Within r²SCAN+rVV10, SiH(NMe2)3 adsorbed on bare C54-TiSi2(001) (0.64 intact molecules per nm²) (remark: the thin slab distorts; the surface is metastable, as it has a lower form) is found to have a shortest bond from adsorbate H to surface Ti of 2.02 Å, a largest change in Si-H bond length on adsorption of 0.034 Å, a largest change in C-H bond length on adsorption of 0.018 Å and a largest change in Si-N bond length on adsorption of -0.013 Å.
atomic H adsorbed on bare TiN(111), ending in Ti (coverage of 1.08 × 10¹⁴ cm⁻²) was studied in RPBE (remark: the slab's magnetism is unchecked), where its shortest bond from adsorbate H to surface Ti equals 2.00 Å.